[r2SCAN meta-GGA] TiAg2Al5 (P4/mmm): ρ = 5.21 g/cm³, energy above the convex hull of competing phases = 14 meV/atom, energy of cohesion = 3.78 eV/atom, DOS at the Fermi level = 0.19 per eV per atom
[r2SCAN meta-GGA] Ac5RuS4 (C2/m): ρ = 7.74 g/cm³, energy above the convex hull of competing phases = 23 meV/atom, energy of cohesion = 5.42 eV/atom, DOS at the Fermi level = 0.53 per eV per atom
[r2SCAN meta-GGA] Mg2GaF7 (P42/mnm): ρ = 3.70 g/cm³, energy above the convex hull of competing phases = 26 meV/atom, energy of cohesion = 4.68 eV/atom
[r2SCAN meta-GGA] TiNb2N4 (P63/mmc): ρ = 6.76 g/cm³, energy of cohesion = 6.47 eV/atom, DOS at the Fermi level = 0.149 per eV per atom
[r2SCAN meta-GGA] TlBiMoO5 (P-1): ρ = 6.62 g/cm³, energy above the convex hull of competing phases = 91 meV/atom, energy of cohesion = 4.65 eV/atom
[r²SCAN+rVV10] W3N4 (R-3m): ρ = 13.36 g/cm³, energy above the convex hull of competing phases = 342 meV/atom, energy of cohesion = 6.59 eV/atom, DOS at the Fermi level = 0.35 per eV per atom
[r2SCAN meta-GGA] Hf2PtAuAlN (P3m1): ρ = 13.60 g/cm³, energy above the convex hull of competing phases = 372 meV/atom, energy of cohesion = 5.93 eV/atom, DOS at the Fermi level = 0.55 per eV per atom
[DFT-LDA] MgHf15C8N8 (P1): ρ = 13.09 g/cm³, energy above the convex hull of competing phases = 23 meV/atom, DOS at the Fermi level = 0.17 per eV per atom